When the reaction Ru(PhEt)(chd)* → Ru(chd)* + PhEt* on Ru(0001) precovered with 1.3 PhEt per nm² (1.59 nm² cell, PhEt: ethylbenzene, chd: 1,3-cyclohexadiene) is calculated with rev-vdW-DF2 (remark: the saddle is mainly another motion than the bond's breaking), the Ru-C distance in the transition state (breaking bond) is 2.23 Å, the magnitude of the transition state's imaginary frequency (rigid slab) is 73 cm-1, the net Bader charge on the adsorbate in the transition state is -0.44 e and the zero-point correction to the forward barrier is -0.07 eV.
When the decomposition of surface-bound RuCl2(CO)2 to surface-bound RuCl2(CO) and CO on aluminum-terminated RuAl(100) is calculated with rev-vdW-DF2, the Ru-C distance in the transition state (breaking bond) is 3.13 Å, the magnitude of the transition state's imaginary frequency (rigid slab) is 102 cm-1, the net Bader charge on the adsorbate in the transition state is -3.11 e and the zero-point correction to the forward barrier is -0.05 eV.